{"formula": "CaCdTe₂(100)", "sg": "I4̄2d", "xc": "r²SCAN+rVV10", "ionisation energy [eV]": 5.8}
{"formula": "MgMn2O4", "sg": "I41/amd", "case": "(001) surface", "xc": "r²SCAN", "ionisation energy [eV]": 4.8}
{"formula": "LiAgF₂(011̄2)", "sg": "R3̄m", "xc": "r²SCAN", "ionisation energy [eV]": 6.1}
{"formula": "Sr₂O(CN₂)", "sg": "R3̄m", "case": "(101̄4) face", "xc": "r²SCAN", "ionisation energy [eV]": 4.1}
{"formula": "La₂B₄O₉(101̄)", "sg": "P1̄", "xc": "r²SCAN", "ionisation energy [eV]": 7.1}
{"formula": "Ni₄TiGeO₈(112̄0)", "sg": "R3m", "xc": "r²SCAN", "ionisation energy [eV]": 5.5}
{"formula": "Sr₂Fe(CN)₂(010)", "sg": "Ibam", "case": "spin-unpolarized", "xc": "r²SCAN", "ionisation energy [eV]": 1.2}
{"formula": "pseudocubic Si₃P₄(100)", "sg": "P4̄3m", "xc": "r²SCAN", "ionisation energy [eV]": 5.3}
{"formula": "HfSn2O6", "sg": "P42/mnm", "case": "(110) surface", "xc": "r²SCAN", "ionisation energy [eV]": 7.7}
{"formula": "CsVN2", "sg": "Fd-3m", "case": "(111) surface", "xc": "r²SCAN", "ionisation energy [eV]": 2.5}
{"formula": "ZnBeO₂(100)", "sg": "Pna2₁", "xc": "r²SCAN", "ionisation energy [eV]": 6.4}
{"formula": "Li2O", "sg": "Pnma", "case": "(001) surface", "xc": "r²SCAN", "ionisation energy [eV]": 4.0}
{"formula": "ordered In₀.₅Al₀.₅N(100)", "sg": "Pna2₁", "xc": "r²SCAN", "ionisation energy [eV]": 5.4}
{"formula": "Ba3Cr2MoO9", "sg": "P63/mmc", "case": "(11-20) surface", "xc": "r²SCAN", "ionisation energy [eV]": 4.7}
{"formula": "Rb2NiO2", "sg": "I4/mmm", "case": "(110) surface", "xc": "r²SCAN+U", "ionisation energy [eV]": 4.4}
{"formula": "Cs2TeSe4", "sg": "C2/m", "case": "(110) surface", "xc": "r²SCAN+rVV10", "ionisation energy [eV]": 3.6}
{"formula": "SrAl2Sb2O7", "sg": "R32", "case": "(0001) surface", "xc": "r²SCAN", "ionisation energy [eV]": 5.0}
{"formula": "LaBi₃S₆(101̄)", "sg": "P2₁/m", "xc": "r²SCAN+rVV10", "ionisation energy [eV]": 4.7}
{"formula": "LaIn3S6", "sg": "P21/m", "case": "(10-1) surface", "xc": "r²SCAN", "ionisation energy [eV]": 6.2}
{"formula": "KPt₂S₃(0001)", "sg": "R3̄m", "xc": "r²SCAN", "ionisation energy [eV]": 3.4}
{"formula": "SiSe(210)", "sg": "Pnma", "xc": "r²SCAN+rVV10", "ionisation energy [eV]": 5.5}
{"formula": "ordered Ga₀.₇₅Al₀.₂₅N(010)", "sg": "Pmn2₁", "xc": "r²SCAN", "ionisation energy [eV]": 5.9}
{"formula": "Ga₂BiSb(110)", "sg": "I4̄2d", "xc": "r²SCAN+rVV10", "ionisation energy [eV]": 4.4}
{"formula": "CdZnMnTe₃(100)", "sg": "Imm2", "xc": "r²SCAN+rVV10", "ionisation energy [eV]": 5.6}